DFT results

monoclinic NaGaAs (C2/m, no. 12), [001]–[010] shear strain: +3.38% by HSE06 (remark: without LO-TO splitting) => maximum zone-center phonon frequency (no LO-TO splitting) 265 cm-1
orthorhombic scandium digermanide (Cmcm, no. 63), [001] axis strained by +3.6%, remaining dimensions unchanged by LDA (remark: without LO-TO splitting) => maximum zone-center phonon frequency (no LO-TO splitting) 265 cm-1
Sc3InN4 (Pmmm) by PBEsol => lowest ω$_{opt}$(Γ) (< 0 if imaginary) 126.1 cm-1
IrAsSe (P213) by r2SCAN => cell volume per atom 18 Å^3/atom
Mg2Zn3O5 (Cm) by r2SCAN => calculated E$_{gap}$ 2.1 eV [experimental value: Zn0.6Mg0.4O (alloy, wurtzite, P63mc): optical gap 4.35 eV (film, 298 K, direct-gap plot, excitonic edge, barrier layer, optical transmittance)]
ZrSnSe2Te2 (C2/m) by MS0 => cell volume per atom 29 Å^3/atom
SnAg2SeSTe (#9) by r2SCAN => m$_e$* 0.07 m_0
tetragonal Hf$_2$GaBi$_3$ (P$\bar{4}$m2, no. 115) by AM05 => E$_f$ -0.2 eV per atom
n = 2 Ruddlesden–Popper Sr$_3$Ti$_2$O$_7$, +1.6% biaxial strain parallel to (001) by PBEsol => calculated minimum direct energy gap 2.122 eV
orthorhombic CaPbHf$_2$O$_6$ (Imm2, no. 44), +1% biaxial strain parallel to (100) by r2SCAN => E$_{strained}$ − E$_{unstrained}$ 2.793 meV/atom, average in-plane stress (tensile positive) 3.288 GPa
stannite-type Cu$_2$CdSnTe$_4$, [100] axis strained by +2.25%, remaining dimensions unchanged by LDA => calculated E$_{gap}$ 0.0 eV
rhombohedral NbBSe (R$\bar{3}$m, no. 166), ε_[1$\bar{1}$00] = +0.75%, uniaxial by r2SCAN+D3(BJ) (remark: without LO-TO splitting) => maximum zone-center phonon frequency (no LO-TO splitting) 670 cm-1
monoclinic WP$_4$ (C2/c, no. 15) by PET-MAD-S 1.6 (machine-learned potential) => bulk modulus K 140 GPa
tetragonal YSc$_2$InN (P4/mmm, no. 123), ε_[110] = -0.75%, uniaxial by HSE12 (remark: without LO-TO splitting) => maximum zone-center phonon frequency (no LO-TO splitting) 479 cm-1
BaCu2SiTe3Se (Cm) by HSE06 => calculated minimum direct energy gap 1.219 eV, m$_h$* (harmonic average over directions) 0.546 m_0
orthorhombic PdNO$_2$Br$_6$ (Cmmm, no. 65), at 1.5 GPa by r2SCAN => density of states N(E) averaged over approximately E$_F$ ± 0.2 eV 0.735 states/eV per atom
IrRh2Zn (I-4m2) by SevenNet-0 (machine-learned potential) => modulus of rigidity (Hill average) 47.06 GPa, Young's modulus E in the Hill approximation 132.2 GPa, elastic stiffness constant C$_{11}$ 255.6 GPa, elastic stiffness constant C$_{12}$ 220.2 GPa, elastic stiffness constant C$_{13}$ 213.2 GPa, elastic stiffness constant C$_{33}$ 266.4 GPa
trigonal SrMoF$_6$ (P312, no. 149) by PET-OMat-S (machine-learned potential) => bulk modulus K 27 GPa
cubic ZrAuAl (F$\bar{4}$3m, no. 216) by HSE06 => calculated E$_{gap}$ 0.9 eV
tetragonal YAgCuSi$_2$ (I$\bar{4}$m2, no. 119) by PBEsol (remark: without LO-TO splitting) => maximum zone-center phonon frequency (no LO-TO splitting) 476 cm-1
Mg2La3Ga (Cmmm) by PET-OMat-S (machine-learned potential) (remark: without LO-TO splitting) => maximum zone-center phonon frequency (no LO-TO splitting) 200 cm-1
tetragonal TiCuAg (I4mm, no. 107) by HSE12s => calculated E$_{gap}$ 0.0 eV
VNi (P21/m), -0.8% uniaxial strain along [010] by r2SCAN (remark: without LO-TO splitting) => maximum zone-center phonon frequency (no LO-TO splitting) 311 cm-1
hexagonal Zr$_3$CuAl$_3$Si$_2$ (P$\bar{6}$2m, no. 189) by PET-MAD-S 1.6 (machine-learned potential) => cell volume per atom 17 Å^3/atom
cubic MgTi$_2$O$_4$, [001] axis strained by +2%, remaining dimensions unchanged by PET-MAD-S 1.6 (machine-learned potential) => E$_{strained}$ − E$_{unstrained}$ 3.022 meV/atom, uniaxial stress σ (positive in tension) 4.505 GPa
triclinic Ag$_4$Zn$_2$Si$_2$Se$_3$S$_5$ (P1, no. 1), ε_[100] = +4.5%, uniaxial by PBEsol (remark: without LO-TO splitting) => maximum zone-center phonon frequency (no LO-TO splitting) 489 cm-1
tetragonal Zr$_3$MoCu$_2$ (P4/mmm, no. 123) by TPSS (remark: doubtful: it includes the strain energy of another functional's geometry) => E$_f$ -0.1 eV per atom
triclinic calcium pyroantimonate (P$\bar{1}$, no. 2) by PET-OMat-S (machine-learned potential) (remark: without LO-TO splitting) => maximum zone-center phonon frequency (no LO-TO splitting) 761 cm-1
Ca3VO4 (P2/c) by WC => magnetization M 0.0 μB per atom
In4NSbPAs (Cm), -0.75% uniaxial strain along [010] by r2SCAN (remark: without LO-TO splitting) => maximum zone-center phonon frequency (no LO-TO splitting) 493 cm-1
trigonal HfZrTiTe$_6$ (P3m1, no. 156) by rVV10 => cell volume per atom 30 Å^3/atom
trigonal lanthanum lutetium oxide (P3m1, no. 156), at 3 GPa by PBEsol (remark: without LO-TO splitting) => maximum zone-center phonon frequency (no LO-TO splitting) 525 cm-1